Simulation summary

Formula & Symmetry & Method & Formation energy [eV per atom] \\
\hline
Mn3B & I-4, tetragonal & r2SCAN meta-GGA & -0.15 \\
BaAgAuGe2 & I-4m2, tetragonal & r2SCAN meta-GGA & -0.45 \\
C4H12Si & Pnma, orthorhombic & r2SCAN+rVV10 & -0.23 \\
BaRuIrP2 & I-4m2, tetragonal & r2SCAN meta-GGA & -1.07 \\
Na2CuNbS4 & P-42m, tetragonal & r2SCAN+rVV10 & -1.03 \\
CaTi2O5 & Cmcm, orthorhombic & r2SCAN meta-GGA & -3.30 \\
Rh3In4 & R-3m, rhombohedral & r2SCAN meta-GGA & -0.49 \\
Y4Ga2O9 & Pbcn & r2SCAN meta-GGA & -3.25 \\
RbCoAsCl6 & C2, monoclinic & r2SCAN+U+rVV10 & -1.17 \\
C2H6AlCl3Se & Pbcm, orthorhombic & r2SCAN+rVV10 & -0.68 \\
C14H16CdN2O6S & C2/c, monoclinic & r2SCAN+rVV10 & -0.43 \\
Na3Y3PuSe8 & R-3m, rhombohedral & r2SCAN+rVV10 & -1.89 \\
Pd3V2S8 & Pbam, orthorhombic & r2SCAN meta-GGA & -0.67 \\
EuOsSi & P4/nmm, tetragonal & r2SCAN meta-GGA & -0.56 \\
SrIr2Zn2B & P4/mmm, tetragonal & r2SCAN meta-GGA & -0.51 \\
ordered LiTiPtGa0.5Al0.5 & P-4m2, tetragonal & r2SCAN meta-GGA & -0.90 \\
LaCoIn2Te & P4/mmm & r2SCAN+rVV10 & -0.65 \\
ZrWMn & Imma, orthorhombic & r2SCAN meta-GGA & -0.08 \\
ScCo2Al & Pmma, orthorhombic & r2SCAN meta-GGA & -0.33 \\
TiAu4 & Immm & r2SCAN meta-GGA & -0.28 \\
Y6Ag2Ge & P-62m, hexagonal & r2SCAN meta-GGA & -0.35 \\
RhIr3Si2 & Pmc21, orthorhombic & r2SCAN meta-GGA & -0.56 \\
Ce3Pt3Bi4 & I-43d, cubic & r2SCAN+rVV10 & -0.96 \\
La3Ir2Ga3 & Cmcm, orthorhombic & r2SCAN meta-GGA & -0.81 \\
Ce8VS17 & C2/m, monoclinic & r2SCAN meta-GGA & -2.00 \\
C20H14N4 & P-1, triclinic & r2SCAN+rVV10 & 0.05 \\
Sn2GeBr6 & P-3m1, trigonal & r2SCAN+rVV10 & -0.69 \\
CrNbS4 & P2/m, monoclinic & r2SCAN+rVV10 & -1.02 \\
TlPuS2 & R-3m, rhombohedral & r2SCAN+rVV10 & -1.52 \\
NiPt2Zn & I4/mmm, tetragonal & r2SCAN meta-GGA & -0.38 \\
SrCrN2 & P21/c, monoclinic & r2SCAN meta-GGA & -0.95 \\
Mg14NbSb & P-6m2, hexagonal & r2SCAN meta-GGA & 0.02 \\